Computed values

At the r²SCAN level, Pd5IrMn2 [P4/mmm] shows a bulk modulus of 178 GPa.
According to r²SCAN+rVV10, Bi2Mg10Te7 [C2] has a bulk modulus of 37 GPa.
According to r²SCAN, FeMnTa4 [P4/nmm] has a bulk modulus of 177 GPa.
According to r²SCAN, MnCa2BaPHF4 [R3m] has a bulk modulus of 62 GPa.
According to r²SCAN, Ru4TiCr2MgBa8O24 [P4/mmm] has a bulk modulus of 163 GPa.
According to r²SCAN+U, MnBaO2 [Pnma] has a bulk modulus of 70 GPa.
At the GGA-PBEsol level, VTi2MgN4 [R-3m] shows a bulk modulus of 256 GPa.
According to r²SCAN, Li3FeN2 (lithium nitridoferrate(III)) [Cmce] has a bulk modulus of 96 GPa.
At the r²SCAN level, NaCrTe2 [P63mc] shows a bulk modulus of 39 GPa.
According to r²SCAN+U, Ca3CuFe2O7 [Pmc21] has a bulk modulus of 133 GPa.
According to r²SCAN, NaSnN [P63mc] has a bulk modulus of 59 GPa.
According to r²SCAN+rVV10, KCrTe2 [R-3m] has a bulk modulus of 38 GPa.